Calculated properties

Crystal, Case, Theory, Remark, "net GPC (Ir, 300 °C) [atoms/nm²]", "net GPC (Si, 300 °C) [atoms/nm²]"
"thermal ALD of IrSi on Si-terminated IrSi(011) (axes b < a < c) from Ir(C2H4)2Cp, then Si3H8", "doses: 10 Pa for 2 s then 100 Pa for 10 s, with 5 s purges", a mean-field microkinetic model on r2SCAN+rVV10//rev-vdW-DF2 (worse than guessing on published processes), "this model missed its lab check; growth from the precursor alone may be false; the model has no sink for the precursor's carbon, so any that stays limits growth; no growth of IrSi, with solid C favoured; that may be false, as this functional puts deposition too far uphill", 0.00, 0.0075